Calculated properties

Compound	Case	Functional	Remark	Log10 of the rate of crossing the barrier in s⁻¹ (from the gas at 1 Torr, per free site, 200 °C)	Log10 of the rate of crossing the barrier in s⁻¹ (from the gas at 1 Torr, per free site, 300 °C)	Log10 of the rate of crossing the barrier in s⁻¹ (from the gas at 1 Torr, per free site, 400 °C)	Log10 of the rate constant of crossing the barrier in s⁻¹ (from the adsorbed state, 100 °C)	Log10 of the rate constant of crossing the barrier in s⁻¹ (from the adsorbed state, 200 °C)	Log10 of the rate constant of crossing the barrier in s⁻¹ (from the adsorbed state, 300 °C)
α-cristobalite SiO2(101) slab with 4.9 single Si–OH groups per square nanometer of surface	reaction O-Al(iBu)2* + H2O → O-Al(iBu)(OH)* + isobutane (co-reactant's ligand exchange; following O-H* + Al(iBu)3 → O-Al(iBu)2* + isobutane; the grafted Al is bonded to one O and one OH of the surface), simulation cell of area 1.63 nm²	transition-state theory on HSE06-D3(BJ)//r2SCAN+rVV10 with a CCSD(T) cluster correction	r2SCAN+rVV10 missed its lab check on barriers	2.2	2.1	2.0	2.2	4.3	5.7